Computed values

A substitutional Cr impurity at the Mg site in rock-salt magnesium oxide (charge +2, spin 1, about C2h symmetry, nucleus: Cr with 6 O at 1.92 to 1.99 Å, part of the defect and with the most spin) was studied in DD-PBE0 on HSE06 geometries (remark: not checked against measurements), where its ⁵³Cr quadrupole coupling constant equals 35.1 MHz.